[HSE12] Pd2AsTe in P21/c, Sb substituting for As, 1 in 8: density of states within about 0.4 eV of the Fermi level = 0.340 states/eV per atom